## Ti3TaC2N2 in R-3m, (11-20) surface, 4.6 Å film
r²SCAN results
specific surface energy: 3.48 J/m2